Task: estimate the r2SCAN+rVV10//rev-vdW-DF2 result for the reaction SiClOC(CH3)(CHC(CH3)(O))* → acac* + SiCl* on Ni/Si-terminated NiSi(010) (axes b < a < c) (acac: acetylacetonate) (remark: not checked against measurements).
Answer: ΔrE for separately adsorbed species -0.31 eV

Task: estimate the r2SCAN with semicore states result for a Zn atom (bonded to 4 O at 1.93 to 2.09 Å) in amorphous In-Ga-Zn oxide (In:Ga:Zn = 4:2:3) (defect-free, quenched sample 4) (remark: such values missed their lab check; a learned potential made the glass).
Answer: electric quadrupole interaction constant C_Q(⁶⁷Zn) 22.1 MHz

Task: estimate the r2SCAN+rVV10 result for a germanium dangling bond back-bonded to three germanium atoms near the interface of GeO2 with Ge(001) (0.9 Å into the Ge from interface 1, total charge 0, reaction: Ge-H + H′2 → Ge-H′ + HH′) (remark: one path at one site in one model; not checked against measurements).
Answer: energy of the reaction's starting structure, taking the isolated uncharged passivated site plus H2 in vacuum as zero 0.03 eV, TS energy vs. isolated neutral passivated site + H2(g) 2.90 eV and product-state energy referenced to the isolated neutral passivated defect and gaseous H2 0.01 eV

Q: What does rev-vdW-DF2//r2SCAN+rVV10 give for the reaction O-H* + Zr(NMe2)4 → O-Zr(NMe2)3* + HNMe2 (first ligand exchange) on hydroxylated monoclinic ZrO2(001), with 7.5 bridging OH per nm² (1.07 nm² cell) (remark: not checked against measurements; other bonds change too)?
A: The ΔE_rxn from the separated reactants to the separated products is -2.47 eV and the E_rxn with the gaseous product still adsorbed, relative to the separated reactants is -2.56 eV.

Task: estimate the r²SCAN result for Sr/Zr co-doped zinc-blende AlN (16.7% Sr and 16.7% Zr, as fractions of cation sites) (σ = 0, single SQS configuration, Al32Sr8Zr8N48) (remark: not checked against measurements).
Answer: lattice parameter a 4.657 Å

Q: What does r2SCAN on HSE06 geometries give for a substitutional Cl impurity (ClC) in cubic diamond (carbon) (charge -1, spin 1, about C2v symmetry, nucleus: C with 4 C at 1.53 to 1.55 Å, 2.33 Å from the atom with the most spin, mean of 2 alike) (remark: in a test radical the isotropic part was over 25% off the all-electron value)?
A: The isotropic HFCC for ¹³C is 10.3 MHz and the dipolar part of the ¹³C hyperfine interaction, (A∥ − A_iso)/2 is 0.83 MHz.

Q: What does RPBE//rev-vdW-DF2 give for the reaction Al(acac)(CH3)* → Al(acac)* + CH3* on Al/Co-terminated CoAl(110) (acac: acetylacetonate) (remark: this method puts whole depositions too far uphill; the program warned about an electronic state)?
A: The ΔrE for separately adsorbed species is -0.73 eV.

Task: estimate the PBEsol ΔSCF on r2SCAN geometries result for a Ti atom (bonded to 2 O at 1.87 to 2.19 Å and 4 N at 2.05 to 2.21 Å; bonded to the added O; in the electrode's outer plane) at O on N's site (in the electrode's outer plane) in a stack of TiN(001)/a-Al2O3/TiN(001) stack with 5.2 extra O atoms per nm² (remark: atoms' shifts narrowly missed their lab check; one small model of the interface; the stack has a lower, rebuilt form).
Answer: defect-induced shift in the Ti 2p binding energy of the same atom 0.02 eV, Ti 2p initial-state shift referenced to the same atom without the defect 0.12 eV and screening part of the defect-induced Ti 2p core-level shift (same atom, with vs. without the defect) -0.10 eV

Q: What does r2SCAN+rVV10 give for molybdenum disulfide (MoS2) (P63/mmc, hexagonal) (2H structure, tensile strain applied along [2-1-10], other strain components free to relax)?
A: The tensile modulus at low strain is 215 GPa.

Task: estimate the HISS + transition-state theory with r2SCAN prefactors result for O-site vacancy in an amorphous InGaZnO4 model cooled at 3 K/ps (simulation cell of 168 atoms, sample ID 8) (remark: a learned potential made the glass; not checked against measurements; corrected for the glass's own relaxation).
Answer: log10 of the defect diffusion coefficient in cm²/s for charge state +2 at 100 °C -23.6, log10 of the defect diffusion coefficient in cm²/s for charge state +2 at 200 °C -18.5, log10 of the defect diffusion coefficient in cm²/s for charge state +2 at 300 °C -15.3 and log10 of the defect diffusion coefficient in cm²/s for charge state +2 at 400 °C -13.3

Q: What does r2SCAN-D4//ωB97X-D3(BJ) give for the gas-phase dissociation ZrCpMe2 → ZrCpMe + CH3 (remark: not checked against measurements)?
A: The ΔE_diss(0 K) is 2.77 eV.

Q: What does HSE06 (partly with r2SCAN force constants) + T-matrix and Boltzmann transport give for O on Si's site in diamond cubic Si (Fd-3m) (neutral, O relaxed off the site, like an interstitial beside a vacancy, 1e20 defects/cm³) (remark: the same calculation in r2SCAN missed its lab check; from a small supercell, whose images affect the defect strongly)?
A: The 200 K lattice thermal conductivity is 70.8 W/m·K, the 400 K lattice thermal conductivity is 43.8 W/m·K and the 600 K lattice thermal conductivity is 33.4 W/m·K.

Task: estimate the PBE0-D3(BJ)//ωB97X-D3(BJ) result for the process PCl3(g) + e⁻ → PCl2(g) + Cl⁺(g) + 2e⁻ (remark: not checked against measurements).
Answer: thermochemical reaction threshold ΔE(0 K) 16.21 eV

Task: estimate the RPBE//rev-vdW-DF2 result for ring opening of adsorbed cyclo[CCHCHCHCHCH] to CHCHCHCCHCH* on Ru(10-11) (remark: not checked against measurements).
Answer: ΔrE for separately adsorbed species 0.06 eV

Task: estimate the rev-vdW-DF2 result for substitutional Ti at a top-layer Al site of the Al-terminated Al3Ti(110) surface.
Answer: height of the titanium atom over the uppermost atoms of the pristine surface 0.09 Å, off-centre displacement of the titanium atom 0.09 Å, closest titanium–aluminum contact distance 2.68 Å, d(Ti–nearest Ti) 2.85 Å, atoms-in-molecules (AIM) charge of titanium 0.55 e and maximum host-atom displacement Δr_max 0.06 Å

Q: What does RPBE ΔSCF on r2SCAN+rVV10 geometries give for a surface Al atom (bonded to 6 Ru and 3 Al, and to F of the adsorbate; level with the adsorbate-free surface's top heavy atom) beside reacted MoF6 (split into F5Mo (on Al and Ru) and F (on Al and Ru)) on bare RuAl(110) surface (θ = 1.00 nm⁻²) (remark: its lab check passed, but had no case like this; its calibration, in a metal, may not carry over; other products may be lower)?
A: The BE(Al 2p3/2) relative to the Fermi edge with single-line experimental calibration is 72.34 eV.

Q: What does RPBE//rev-vdW-DF2 give for W(110) with an adlayer of B atoms (in-plane cell area 1.14 nm²) (remark: lies above a mixture of thinner and denser layers in rev-vdW-DF2)?
A: The mean formation energy per adsorbate at 2.6 per nm², against BH3(g) and H2(g) is -1.24 eV, the mean formation energy per adsorbate at 10.5 per nm², against BH3(g) and H2(g) is -1.27 eV, the mean formation energy per adsorbate at 14.1 per nm², against BH3(g) and H2(g) is -1.24 eV and the mean formation energy per adsorbate at 22.0 per nm², against BH3(g) and H2(g) is -1.19 eV.

Task: estimate the r2SCAN+rVV10 result for a Hf atom (in Cl2Hf; bonded to 2 Cl, and to 2 O of the surface) of the adsorbed product of the step O-H* + O-HfCl3* → (O)2HfCl2* + HCl (earlier: HfCl4 binds at O-H and loses Cl as HCl) on SiO2(101) (α-cristobalite, single SiOH: 4.9 nm⁻²) (θ = 0.61 nm⁻²) (remark: the product may have lower forms).
Answer: min. Hf-Cl bond distance 2.31 Å, distance from Hf to its farthest bonded Cl neighbor 2.35 Å, Hf–O bond length to the surface 1.92 Å and height h above the top non-H atom of the adsorbate-free slab 0.9 Å

Task: estimate the GGA-PBEsol result for wurtzite GaN with Be on 8.33% of the cation sites and Ge on 8.33% of the cation sites (stress-free, one quasi-random Ga40Be4Ge4N48 cell, single domain) (remark: not checked against measurements).
Answer: C11 347 GPa, C12 125 GPa, C13 90 GPa, C33 377 GPa and C44 93 GPa

Q: What does HSE give for P21/c ZrO2 with 6.25% of the cations replaced by In, charge-balanced by O vacancies at 1.56% site concentration (σ = 0, single SQS configuration, Zr30In2O63)?
A: The average low-frequency dielectric constant at constant strain is 19.0, the lowest principal static κ at fixed strain is 16.0, the intermediate principal value of the clamped static dielectric tensor is 19.8 and the greatest principal value of the static relative permittivity tensor at zero strain change is 21.2.

Task: estimate the rev-vdW-DF2 result for TiH(NH)F* dissociation into TiHF* and NH* on the N/Ti-terminated TiN(100) surface (remark: this method puts whole depositions too far uphill).
Answer: ΔrE for separately adsorbed species 2.17 eV

Task: estimate the PBE0-D3(BJ)//ωB97X-D3(BJ) result for gaseous Ir(CH3)Cl2 (remark: the singlet is spin-contaminated, so the true gap may be twice this; strong spin-orbit coupling is left out).
Answer: ES − ET 27.8 kJ/mol

Task: estimate the binary-encounter-Bethe (BEB) theory on Hartree-Fock orbitals with an ωB97M-V threshold result for gaseous SnH3I (name: trihydridoiodotin) (remark: not checked against measurements).
Answer: electron-impact TICS at 70 eV 10.6 Å², electron-impact TICS at 100 eV 9.60 Å², electron-impact TICS at 200 eV 6.86 Å², electron-impact TICS at 500 eV 3.72 Å² and electron-impact TICS at 1000 eV 2.18 Å²

Task: estimate the r2SCAN with HSE06 band edges + a hydrogenic model with r2SCAN's band mass result for a Mg interstitial defect (Mg_{i}) in 4H-silicon carbide (P63mc, hexagonal) (remark: a lower state may be missing; the host's gap may be too narrow).
Answer: (2+/+) double donor level above the valence band 2.95 eV, (2+/+) double donor level below the conduction band 0.19 eV, (+/0) donor level above the valence band 3.09 eV and (+/0) donor level below the conduction band 0.05 eV

Task: estimate the optB88-vdW//rev-vdW-DF2 result for the reaction SiBr* + H* → HBr* + Si* on Si-terminated hexagonal MoSi2(10-11) (remark: not checked against measurements).
Answer: ΔrE for separately adsorbed species 1.33 eV

Q: What does r2SCAN-D4//ωB97X-D3(BJ) give for cleavage of the SiH(OH)2–OH bond in gas-phase SiH(OH)3 (remark: not checked against measurements)?
A: The ΔE_diss(0 K) is 5.54 eV.

Task: estimate the PBEsol ΔSCF on r2SCAN geometries result for Au at the In position (AuIn) in bixbyite indium oxide (charge 0, on the In site with 6 O at 2.13 to 2.23 Å, atom: O with 1 Au at 1.99 Å and 3 In at 2.22 to 2.25 Å, 2.0 Å from the defect) (remark: such values missed their lab check).
Answer: O 1s XPS chemical shift relative to the defect-free host 0.61 eV

Q: What does detailed balance with unit sticking on rev-vdW-DF2 give for the C2H2 adsorbate on the Al/Sc-terminated Al3Sc(111) facet (remark: this method missed its lab check on binding energies)?
A: The log10(kd/s⁻¹) for desorption at 200 °C is -7.7, the log10(kd/s⁻¹) for desorption at 300 °C is -3.4 and the log10(kd/s⁻¹) for desorption at 400 °C is -0.4.

Q: What does transition-state theory on HSE06-D3(BJ)//r2SCAN+rVV10 give for tetrakis(dimethylamido)hafnium adsorbed on a full inhibitor layer of bis(dimethylamino)dimethylsilane (bound by SiMe2(NMe2)2 + H* → SiC4H12N* + C2H7N; 2.0 per nm²), less one molecule per cell, on amorphous TiO2 with 4.1 OH per nm² (1.46 nm² cell, gas at 10 Pa) (remark: not checked against measurements; one patch of a glass that a learned potential made; with estimated vibrations)?
A: The base-10 logarithm of the equilibrium fractional coverage of the intact adsorbate at 250 °C, without reactions is -0.5.

Q: What does PW6B95-D3(BJ)//ωB97X-D3(BJ) (ωB97X-V for some structures) give for an intermediate of the gas-phase oxidative addition Ru(cymene) + H2 → RuH2(cymene) (triplet, with both the old and the new bonds; cymene: p-cymene) (remark: not checked against measurements)?
A: The ΔH_298 with respect to the isolated reactants is -75.0 kJ/mol.

Task: estimate the r2SCAN + T-matrix and Boltzmann transport result for Ta on Si's site in zinc-blende GeSi (F-43m) (ordered model, charge +1, Ta relaxed off the site, like an interstitial beside a vacancy, no free-carrier scattering, 1e20 defects/cm³) (remark: this method missed its lab check on dopants that give free carriers; the real, disordered material conducts heat much less well).
Answer: lattice thermal conductivity reduction at 300 K 78 % and increase in thermal resistivity at 300 K 28 m K/kW

Task: estimate the HSE06 on r2SCAN+rVV10 geometries result for rock salt AlN with Zr on 12.5% of the cation sites and compensating vacancies on 4.17% of the cation sites (stress-free, one quasi-random Al40Zr6N48 cell) (remark: this method missed its lab check).
Answer: calculated band gap (counting any defect levels) 3.14 eV